Relaxed structures from a DFT study of the reaction B(CH3)3(g) → B(CH3)2* + CH3* (dissociative adsorption) at two neighbouring top atoms (bare C and bare C) on otherwise H-covered diamond(111)

They can include metastable forms and reference structures, such as a clean host or a free molecule. Learned potentials proposed many of the starting structures, and made any amorphous part.

A slab (BC99H39), relaxed in r2SCAN+rVV10 with the first 48 atoms held:
139
Lattice="10.0618 0 0 -5.0309 8.7138 0 0 0 22.5" pbc="T T F"
H 1.258 0.726 6
H 3.773 0.726 6
H 6.289 0.726 6
H 8.804 0.726 6
H 0 2.905 6
H 2.515 2.905 6
H 5.031 2.905 6
H 7.546 2.905 6
H -1.258 5.083 6
H 1.258 5.083 6
H 3.773 5.083 6
H 6.289 5.083 6
H -2.515 7.261 6
H 0 7.261 6
H 2.515 7.261 6
H 5.031 7.261 6
C 1.258 0.726 7.08
C 3.773 0.726 7.08
C 6.289 0.726 7.08
C 8.804 0.726 7.08
C 0 2.905 7.08
C 2.515 2.905 7.08
C 5.031 2.905 7.08
C 7.546 2.905 7.08
C -1.258 5.083 7.08
C 1.258 5.083 7.08
C 3.773 5.083 7.08
C 6.289 5.083 7.08
C -2.515 7.261 7.08
C 0 7.261 7.08
C 2.515 7.261 7.08
C 5.031 7.261 7.08
C 0 0 7.593
C 2.515 0 7.593
C 5.031 0 7.593
C 7.546 0 7.593
C -1.258 2.179 7.593
C 1.258 2.179 7.593
C 3.773 2.179 7.593
C 6.289 2.179 7.593
C -2.515 4.357 7.593
C 0 4.357 7.593
C 2.515 4.357 7.593
C 5.031 4.357 7.593
C -3.773 6.535 7.593
C -1.258 6.535 7.593
C 1.258 6.535 7.593
C 3.773 6.535 7.593
C 0.003 0.001 9.141
C 5.031 -0.001 9.131
C 7.547 0 9.132
C -1.255 2.177 9.137
C 1.255 2.175 9.138
C 3.772 2.177 9.136
C 6.289 2.179 9.129
C -2.516 4.357 9.129
C -0.003 4.358 9.133
C 2.515 4.358 9.132
C 5.034 4.359 9.135
C -3.773 6.54 9.14
C -1.258 6.535 9.132
C 1.258 6.535 9.132
C 3.774 6.536 9.133
C -2.518 8.711 9.142
C 2.509 1.451 9.642
C 5.034 1.452 9.642
C 7.545 1.453 9.641
C -1.26 3.63 9.643
C 1.258 3.63 9.632
C 3.772 3.629 9.633
C 6.289 3.63 9.644
C -2.516 5.807 9.642
C 0 5.81 9.645
C 2.516 5.811 9.646
C 5.031 5.811 9.649
C -1.257 7.988 9.647
C 1.259 7.988 9.645
C 3.775 7.986 9.646
C 0.005 1.448 9.663
C -3.775 7.996 9.668
C 0.008 1.446 11.232
C 2.507 1.441 11.229
C 5.035 1.45 11.184
C 7.546 1.451 11.18
C -1.259 3.633 11.184
C 1.252 3.631 11.198
C 3.78 3.632 11.206
C 6.291 3.631 11.191
C -2.514 5.808 11.18
C 0 5.809 11.191
C 2.516 5.811 11.193
C 5.032 5.811 11.196
C -3.77 8 11.239
C -1.257 7.986 11.19
C 1.259 7.987 11.19
C 3.774 7.987 11.188
C 2.517 2.896 11.557
C 3.787 0.728 11.678
C 6.291 0.727 11.674
C 8.792 0.722 11.675
C -0.009 2.908 11.682
C 5.038 2.898 11.68
C 7.548 2.902 11.674
C -1.26 5.082 11.674
C 1.261 5.087 11.681
C 3.772 5.088 11.686
C 6.291 5.083 11.678
C -2.51 7.251 11.678
C 0.002 7.262 11.679
C 2.517 7.264 11.678
C 5.028 7.261 11.695
C 1.26 0.735 11.812
H 3.808 0.726 12.771
H 6.293 0.731 12.777
H 8.749 0.704 12.76
H -0.023 2.943 12.774
H 5.045 2.896 12.783
H 7.551 2.898 12.777
H -1.266 5.083 12.777
H 1.256 5.089 12.783
H 3.774 5.091 12.789
H 6.299 5.087 12.781
H -2.486 7.21 12.763
H 0 7.262 12.782
H 2.519 7.267 12.782
H 5.008 7.253 12.794
H 2.504 2.87 12.872
B 1.372 0.917 13.621
C 2.134 2.324 13.92
H -0.738 1.837 14.244
H -1.783 8.302 14.243
H 1.551 3.16 14.32
H 3.113 2.299 14.411
H 9.458 0.1 14.513
C -0.035 1.037 14.495
H -3.336 7.518 14.514
C -2.831 8.492 14.493
H 2.204 0.118 15.535
H 0.253 1.218 15.537

A slab (BC99H39), relaxed in r2SCAN+rVV10 with the first 48 atoms held:
139
Lattice="10.0618 0 0 -5.0309 8.7138 0 0 0 22.5" pbc="T T F"
H 1.258 0.726 6
H 3.773 0.726 6
H 6.289 0.726 6
H 8.804 0.726 6
H 0 2.905 6
H 2.515 2.905 6
H 5.031 2.905 6
H 7.546 2.905 6
H -1.258 5.083 6
H 1.258 5.083 6
H 3.773 5.083 6
H 6.289 5.083 6
H -2.515 7.261 6
H 0 7.261 6
H 2.515 7.261 6
H 5.031 7.261 6
C 1.258 0.726 7.08
C 3.773 0.726 7.08
C 6.289 0.726 7.08
C 8.804 0.726 7.08
C 0 2.905 7.08
C 2.515 2.905 7.08
C 5.031 2.905 7.08
C 7.546 2.905 7.08
C -1.258 5.083 7.08
C 1.258 5.083 7.08
C 3.773 5.083 7.08
C 6.289 5.083 7.08
C -2.515 7.261 7.08
C 0 7.261 7.08
C 2.515 7.261 7.08
C 5.031 7.261 7.08
C 0 0 7.593
C 2.515 0 7.593
C 5.031 0 7.593
C 7.546 0 7.593
C -1.258 2.179 7.593
C 1.258 2.179 7.593
C 3.773 2.179 7.593
C 6.289 2.179 7.593
C -2.515 4.357 7.593
C 0 4.357 7.593
C 2.515 4.357 7.593
C 5.031 4.357 7.593
C -3.773 6.535 7.593
C -1.258 6.535 7.593
C 1.258 6.535 7.593
C 3.773 6.535 7.593
C 0.003 0.001 9.141
C 5.031 -0.001 9.131
C 7.547 0 9.132
C -1.255 2.177 9.137
C 1.255 2.175 9.138
C 3.772 2.176 9.136
C 6.289 2.179 9.129
C -2.516 4.357 9.129
C -0.003 4.358 9.133
C 2.515 4.358 9.132
C 5.034 4.359 9.135
C -3.773 6.539 9.14
C -1.258 6.536 9.132
C 1.258 6.535 9.133
C 3.774 6.536 9.133
C -2.518 8.711 9.142
C 2.509 1.45 9.642
C 5.034 1.452 9.642
C 7.545 1.453 9.642
C -1.259 3.63 9.643
C 1.258 3.63 9.632
C 3.772 3.629 9.633
C 6.289 3.63 9.644
C -2.516 5.807 9.642
C 0 5.81 9.645
C 2.516 5.811 9.646
C 5.031 5.811 9.649
C -1.257 7.988 9.647
C 1.259 7.988 9.645
C 3.775 7.986 9.646
C 0.005 1.448 9.663
C -3.775 7.996 9.668
C 0.008 1.446 11.232
C 2.507 1.441 11.228
C 5.035 1.45 11.184
C 7.546 1.451 11.181
C -1.259 3.633 11.184
C 1.253 3.631 11.198
C 3.78 3.632 11.206
C 6.291 3.631 11.191
C -2.514 5.808 11.18
C 0 5.809 11.191
C 2.516 5.811 11.193
C 5.033 5.811 11.196
C -3.77 8 11.24
C -1.257 7.986 11.19
C 1.259 7.987 11.191
C 3.774 7.987 11.189
C 2.517 2.896 11.558
C 3.787 0.727 11.678
C 6.291 0.727 11.674
C 8.793 0.723 11.675
C -0.009 2.908 11.682
C 5.038 2.898 11.68
C 7.548 2.902 11.674
C -1.26 5.082 11.674
C 1.261 5.087 11.681
C 3.772 5.088 11.686
C 6.291 5.083 11.678
C -2.51 7.25 11.678
C 0.002 7.262 11.679
C 2.517 7.264 11.679
C 5.028 7.261 11.695
C 1.261 0.735 11.812
H 3.808 0.725 12.771
H 6.293 0.731 12.777
H 8.749 0.704 12.76
H -0.022 2.944 12.774
H 5.045 2.895 12.783
H 7.552 2.899 12.777
H -1.266 5.083 12.777
H 1.256 5.089 12.783
H 3.774 5.091 12.789
H 6.3 5.087 12.781
H -2.486 7.21 12.763
H 0 7.262 12.782
H 2.518 7.267 12.782
H 5.008 7.253 12.795
H 2.5 2.867 12.867
B 1.373 0.918 13.622
C 2.135 2.324 13.92
H -0.738 1.84 14.244
H -1.783 8.301 14.245
H 1.555 3.161 14.32
H 3.118 2.3 14.404
H 9.457 0.103 14.513
C -0.035 1.039 14.496
H -3.337 7.519 14.514
C -2.832 8.492 14.494
H 2.202 0.117 15.536
H 0.253 1.22 15.537
